We ran DD-r2SCANH with spin-orbit coupling on AsSe$_2$ (C2/m) and found that its minimum direct energy gap less the fundamental gap with the dielectric-dependent hybrid DD-r²SCANH is 0.13 eV.
When (SF$_6$)(F$_2$) (R$\bar{3}$) is calculated with DD-r2SCANH, the minimum direct energy gap less the fundamental gap with the dielectric-dependent hybrid DD-r²SCANH is 0.07 eV.
We ran DD-r2SCANH with spin-orbit coupling on BiSc$_3$Ti$_5$O$_{16}$ (C2/m) and found that its minimum direct energy gap less the fundamental gap with the dielectric-dependent hybrid DD-r²SCANH is 0.39 eV.
When NaScS$_2$ (R$\bar{3}$m) is calculated with DD-r2SCANH, the minimum direct energy gap less the fundamental gap with the dielectric-dependent hybrid DD-r²SCANH is 0.94 eV.
We ran DD-r2SCANH with spin-orbit coupling on Hf$_2$Ta$_2$O$_9$ (Ima2) and found that its minimum direct energy gap less the fundamental gap with the dielectric-dependent hybrid DD-r²SCANH is 0.05 eV.
We ran DD-r2SCANH with spin-orbit coupling on Sb$_3$AsS$_6$ (Pmc2$_1$) and found that its minimum direct energy gap less the fundamental gap with the dielectric-dependent hybrid DD-r²SCANH is 0.00 eV.
When CaBi2O6 (P-31m) is calculated with DD-r2SCANH with spin-orbit coupling, the minimum direct energy gap less the fundamental gap with the dielectric-dependent hybrid DD-r²SCANH is 0.17 eV.
We ran DD-r2SCANH with spin-orbit coupling on chalcopyrite ZnSiAs$_2$ and found that its minimum direct energy gap less the fundamental gap with the dielectric-dependent hybrid DD-r²SCANH is 0.00 eV.
When Cd$_2$In$_2$Te$_5$ (P2$_1$) is calculated with DD-r2SCANH with spin-orbit coupling, the minimum direct energy gap less the fundamental gap with the dielectric-dependent hybrid DD-r²SCANH is 0.00 eV.
We ran DD-r2SCANH with spin-orbit coupling on BaMg$_2$N$_2$ (P$\bar{3}$m1) and found that its minimum direct energy gap less the fundamental gap with the dielectric-dependent hybrid DD-r²SCANH is 0.33 eV.
When ordered Li$_4$Ba$_{1.5}$Ca$_{1.5}$Si$_2$N$_6$ (C2/m) is calculated with DD-r2SCANH with spin-orbit coupling, the minimum direct energy gap less the fundamental gap with the dielectric-dependent hybrid DD-r²SCANH is 0.20 eV.
We ran DD-r2SCANH on SiN (Pnnm) and found that its minimum direct energy gap less the fundamental gap with the dielectric-dependent hybrid DD-r²SCANH is 0.68 eV.
When CaIn$_2$SnN$_4$ (Pmn2$_1$) is calculated with DD-r2SCANH with spin-orbit coupling, the minimum direct energy gap less the fundamental gap with the dielectric-dependent hybrid DD-r²SCANH is 0.00 eV.
When Ga$_2$Ge$_2$O$_7$ (P2$_1$/c) is calculated with DD-r2SCANH with spin-orbit coupling, the minimum direct energy gap less the fundamental gap with the dielectric-dependent hybrid DD-r²SCANH is 0.00 eV.